Sc2Zr3Hg4B8 (R-3m)
functional: DFT (r2SCAN)
volume per atom: 13.8 Å^3/atom

CaYPt (Pnma), (010) surface
functional: DFT (r2SCAN)
E_vac − EF: 2.80 eV